Computed values

When KNaPdSe$_2$ in No. 36 is calculated with PET-OMAD-S (machine-learned potential), the formation energy per atom is -0.84 eV/atom.
We ran r2SCAN on PbSnS$_2$ in No. 12 (remark: doubtful: the gap is so narrow that the bands may be crossed or inverted) and found that its computed band gap is 0.08 eV. In experiments on PbSnS2 (Pnma), the optical gap is 1.05 eV.
We ran r2SCAN on Ni substituting for Co in BaCoGa4 in Pmma (1 in 4) and found that its substitution energy E$_{sub}$ is -0.52 eV.
When Sc$_6$C$_2$Bi$_3$ in No. 139 is calculated with LDA, the density of states within about 0.4 eV of the Fermi energy is 0.392 states/eV per atom.
We ran PBEsol on neutral antisite Sc on the Ba sublattice (Sc$_{Ba}$) (site 2 of 2) in Ba$_3$ScBi$_2$O$_9$ in No. 164 (30-atom simulation cell, with respect to the elemental phases) and found that its formation energy is 0.71 eV.
When the (100) surface of Sc2NiIn2Sn4 in Cmmm (8.5 Å film) is calculated with r2SCAN, the density of states within about 0.2 eV of the Fermi energy is 0.612 states/eV per atom.
When a neutral Rh vacancy defect (Vac$_{Rh}$) (10-fold site) in La$_3$Rh$_9$B$_2$Ge in No. 164 (30-atom host supercell) is calculated with HSE06, the density of states within about 0.4 eV of the Fermi energy is 0.372 states/eV per atom.
We ran HSE06 on the (100) surface of Ba2YO3F in P4/nmm (10.8 Å film) and found that its specific surface energy is 0.62 J/m^2.
We ran PBEsol on the (110) surface of HfTiMoNi in No. 99 (d$_{slab}$ = 9.0 Å) and found that its density of states within about 0.2 eV of the Fermi energy is 1.169 states/eV per atom.
We ran PBEsol on a Li atom occupying a Zn lattice site (Li$_{Zn}$) (next to 4 Al and 8 Pt) in Pt$_4$Zn$_3$Al in No. 12 (substitution level 1/12) (remark: doubtful) and found that its density of states within about 0.4 eV of the Fermi energy is 0.211 states/eV per atom.
We ran PBEsol on SrYCr$_2$O$_8$ in No. 119 and found that its lattice parameter along the a axis is 7.282 Å and its c is 6.265 Å.
We ran PBEsol on BiSb$_3$Te$_6$ in No. 11 and found that its cell volume per atom is 33.2 Å³/atom.
When the (10-10) surface of Sc3CoAl3Sn2 in P-62m (6.0 Å film) is calculated with r2SCAN+rVV10, the work function is 4.06 eV.
We ran vdW-DF2 on Mo substituting for Sb in KB2SbO6 in R-3 (1 in 4) and found that its total magnetic moment per cell is 1 Bohr magnetons and its largest on-site spin moment is 0.734 Bohr magnetons.
When Sr$_4$SnPbS$_6$ in No. 5 is calculated with LAK, the computed band gap is 2.73 eV.
We ran vdW-DF3-opt2 on a neutral Te vacancy (site 6 of 7) in Cd7ZnSeTe7 in R3m (48-atom cell, from the pure elements) (remark: doubtful: it includes the strain energy of another functional's geometry) and found that its formation energy is 2.26 eV.
We ran HSE06 on a 2D sheet of ScSbSe$_3$ in No. 160 (1 layer thick) (remark: doubtful) and found that its ionisation energy is 6.57 eV.
We ran HSE06+D3 on Br substituting for S in orthorhombic SiS2 in Ibam (1 in 32) and found that its computed max. energy gap near E$_F$ is 2.765 eV, its computed HOMO-LUMO energy gap ΔE$_{HL}$ is 1.019 eV, its total magnetic moment per cell is 1 Bohr magnetons and its largest on-site spin moment is 0.152 Bohr magnetons.
We ran AM05 on an Au atom occupying a Ni lattice site (Au$_{Ni}$) (next to 2 Si and 6 V) in V$_2$CoNi$_2$Si$_4$ in No. 156 (substitution level 1/8) and found that its density of states within about 0.4 eV of the Fermi energy is 0.649 states/eV per atom, its total magnetic moment per cell is 0.002 Bohr magnetons and its largest on-site spin moment is 0.001 Bohr magnetons.
We ran r2SCAN on the (100) surface of LaRuIrP$_2$ in No. 129 (d$_{slab}$ = 4.2 Å) and found that its work function is 3.64 eV.
When a thin film exposing the (100) face of MgRh$_2$Zn$_2$ (thickness: approx. 14 Å, indexing: ordered cell, substitution: Al for outermost Zn) is calculated with vdW-DF3-opt1, the computed band gap is 0.00 eV.
When the (11$\bar{2}$0) surface of BaNi$_2$Si in No. 166 (d$_{slab}$ = 12.0 Å) is calculated with LDA, the density of states within about 0.2 eV of the Fermi energy is 0.653 states/eV per atom.
We ran HSE06 on a Zn atom occupying an Au lattice site (Zn$_{Au}$) in BaMg$_2$AuSi in No. 107 (substitution level 1/5) and found that its density of states within about 0.4 eV of the Fermi energy is 0.348 states/eV per atom.
When Ge$_3$Si$_4$ in No. 166 is calculated with PBEsol0+SOC, the computed max. energy gap near E$_F$ is 1.433 eV and the computed HOMO-LUMO energy gap ΔE$_{HL}$ is 1.433 eV.